First-principles data

According to r2SCAN meta-GGA, O vacancy decorated with 2 F atoms near the amorphous Al2O3/amorphous In3GaZn2O8 interface (0.4 Å deep in a-Al2O3, measured from interface 1) (remark: one site in one model; shallow levels aren't counted) has a lowest-formation-energy charge state across the whole amorphous In3GaZn2O8 band gap of 0.00 e.